Simulation summary

Cs$_{2}$InCl$_{5}$ in #123; PBEsol; atomic volume 34.8 Å3/atom
urea phase IV (CH$_{4}$N$_{2}$O), at 2 GPa; PBEsol+D3(BJ); lowest zone-center optical phonon frequency (negative if imaginary) 102.1 cm⁻¹
Ti$_{5}$Ir$_{3}$Ga$_{2}$ in #156; PET-OMat-S (machine-learned potential); elastic constant C$_{44}$ 58.71 GPa; ν$_{H}$ 0.313; polycrystalline longitudinal sound velocity 4.744 km/s; polycrystalline shear wave velocity 2.477 km/s; elastic Debye temperature θ$_{D}$ 328.7 K
CsCl-type LaAs; r²SCAN+rVV10; theoretical E$_{g}$ 0.00 eV